At the HSE level, gamma-nitrate of potash shows a computed Eg (direct) of 5.12 eV and a computed band gap including spin-orbit coupling of 5.12 eV.
According to r²SCAN, CaLaPdSi3 [Fmmm] has an atomic volume of 21 A^3/atom.
At the r²SCAN level, La9AlGe3S21 [R3] shows an electron occupation of the 5d subshell per lanthanum atom of 1.7, an electron occupation of the 4f subshell per lanthanum atom of 0.2, an occupied La 4f band centre relative to the VBM of -1.32 eV, an electron occupation of the 3p subshell per aluminum atom of 1.7, an electron occupation of the 4s subshell per germanium atom of 1.2 and an occupied Ge 4s band centre relative to the VBM of -9.89 eV.
According to r²SCAN, TiTaAu4 [P4/mmm] has a density of states at the Fermi energy including spin-orbit interaction of 0.60 per eV per atom.
At the r²SCAN level, V2CrNi [P4/mmm] shows a V-3d N(EF) per eV per V atom of 0.58, a Cr-3d N(EF) per eV per Cr atom of 0.26 and a Ni-3d N(EF) per eV per Ni atom of 0.32.
According to r2SCAN+rVV10, the 121Sb Mössbauer spectrum of SbOF3 [Cmcm] has a δ(Sb) relative to InSb of 9.90 mm/s, a Sb quadrupole interaction eQV_zz of 4.73 mm/s, a Sb-site Vzz of -10.8 ×10²¹ V/m² and a (Vxx − Vyy)/Vzz at the Sb site of 0.74.
At the r²SCAN level, Tl3HgZn2F9 [P-3m1] shows an in-plane (ab) hole effective mass of 1.7 m_e and a c-axis hole effective mass of 1.9 m_e.
At the r²SCAN level, Cs2V2O6·H2O [Pbcm] shows a B0 of 23 GPa.
At the r²SCAN level, Nb4ZnC2Sb [P-6m2] shows a lightness in the CIE L*a*b* color space of 77, a CIELAB a* of 2, a CIE b* of 2 and a CIELAB chroma C* of 3.
At the r²SCAN level, BaPd3S4 [Pm-3n] (remark: metallic, and in good metals electrons carry most of the heat) shows a ratio of bulk to shear moduli (K/G) of 2.08, a speed of sound (longitudinal) of 5.00 km s⁻¹, a transverse speed of sound of 2.71 km s⁻¹, a vm of 3.02 km s⁻¹, a Debye temperature θD of 330 K and an amorphous limit of the lattice thermal conductivity of 0.78 W/m·K.
At the r²SCAN level, Sr3Pt2Ga9 [Immm] shows an absorptive part of the interband relative permittivity at 3 eV of 13 and an absorptive part of the interband relative permittivity at 5 eV of 6.0.
According to r²SCAN, InAsO4 (indium orthoarsenate) [I41/a] has a stiffness coefficient c11 of 314 GPa, a stiffness coefficient c12 of 150 GPa, a stiffness coefficient c13 of 115 GPa, a stiffness coefficient c33 of 169 GPa, a stiffness coefficient c44 of 42.7 GPa and a stiffness coefficient c66 of 79.1 GPa.
At the r2SCAN+rVV10 level, La4FeSb2Se10 [Pbcm] shows an electron DOS effective mass of 2.7 m_e, an effective density of states at the conduction band edge at room temperature of 1.1e+20 cm⁻³, a separation between the lowest conduction band and the next one of the same spin of 0.08 eV, an effective mass (holes) of 2.5 m_e, a valence-band density-of-states effective mass of 3.3 m_e and a hole effective density of states (Nv) at room temperature of 1.5e+20 cm⁻³.
At the r²SCAN level, Ca3LaPd2 [Pmc21] shows an absorptive part of the interband relative permittivity at 0.5 eV of 74, an absorptive part of the interband relative permittivity at 0.75 eV of 48, an absorptive part of the interband relative permittivity at 1 eV of 34, an absorptive part of the interband relative permittivity at 1.25 eV of 26, an absorptive part of the interband relative permittivity at 1.5 eV of 22 and an absorptive part of the interband relative permittivity at 2 eV of 8.9.
According to r2SCAN+rVV10 shifted to the HSE06 gap, Sb2Se2BrCl [P3m1] has a long-wavelength refractive index of 3.07, an ε∞ of 9.44, a 589 nm refractive index of 3.70, a double refraction at long wavelengths of 0.263, a birefringence (λ = 589 nm) of 0.638 and a lowest photon energy with direct absorption coefficient α_dir ≥ 1 μm⁻¹ of 1.47 eV.
According to r²SCAN, Y2MnGe3 [Pmm2] has a ħω_p of 3.33 eV, an RMS Fermi velocity of 4.33 ×10⁵ m/s, a ρ0 × λ of 20.9 ×10⁻¹⁶ Ω m², a minimum plasma energy ħω_p of 3.10 eV, a maximum plasma frequency of 3.66 eV and an electrical resistivity times electron mean free path (ρ·λ) for transport along the best axis of 18.0 ×10⁻¹⁶ Ω m².
At the r2SCAN+rVV10 shifted to the HSE06 gap level, C14H18O2 [P-1] shows an index of refraction at 49° to the b-axis for a wavelength of 589 nm of 1.63, a principal refractive index at 589 nm (axis inclined 38° to c) of 1.67 and a 589 nm index of refraction with vibration direction approximately normal to (100) of 1.84.
According to r2SCAN+U shifted to the HSE06 gap, ZnNiGe2O6 [C2/c] has a lowest photon energy with direct absorption coefficient α_dir ≥ 1 μm⁻¹ of 4.39 eV, a computed absorption threshold measured from the band-gap energy of 0.70 eV, a lowest photon energy with direct absorption coefficient α_dir ≥ 10 μm⁻¹ of 5.25 eV, a coefficient of direct absorption for 589 nm light of 0.00 per μm and an ideal solar conversion efficiency of a 0.5 micron thick PV cell without phonon-assisted absorption of 0.0 %.
According to r²SCAN, K2Zn2O3 [C2/m] has an atomic volume of 15 A^3/atom.
At the r2SCAN+rVV10 level, AlGeTe [R-3m] shows a shear elastic modulus of 21.0 GPa, a tensile modulus of 51.7 GPa, a Poisson ratio of 0.23, a theoretical density of 4.47 g/cm^3, a bulk modulus B of 28.7 GPa and a universal anisotropy of 1.8.
According to r²SCAN, Ti4TaAl3 [P4/mmm] has a density of states at the Fermi energy including spin-orbit interaction of 0.70 per eV per atom and a spin-orbit-corrected cohesive energy E_coh of 4.95 eV/atom.
At the r²SCAN level, Mo2Co3Ga [P63/mmc] shows an atomic volume of 13 A^3/atom.
According to r²SCAN, Sc4AgZnAl2 [R-3m] has a stiffness coefficient c11 of 166 GPa, a stiffness coefficient c12 of 50.2 GPa, a stiffness coefficient c13 of 32.6 GPa, a stiffness coefficient c33 of 184 GPa, a stiffness coefficient c44 of 40.7 GPa and a stiffness coefficient c14 of -24.8 GPa.
At the r²SCAN level, MgPt2Sn2 [C2/m] shows a reflectance at a wavelength of 450 nm of 52 %, a reflectance at a wavelength of 550 nm of 54 %, a reflectance at a wavelength of 633 nm of 53 % and a reflectance at a wavelength of 650 nm of 53 %.